DFT results

Task: estimate the HSE06-D3(BJ)//r2SCAN+rVV10 result for the reaction Al* + 3 HCl(g) + NMe3(g) → Al vacancy holding 3 H + AlCl3(NMe3)(g) at a top Al atom (originally bonded to 3 O) on α-Al2O3 (0001), clean surface (1.37 nm² supercell) (remark: not checked against measurements).
Answer: overall energy of reaction per atom etched -3.12 eV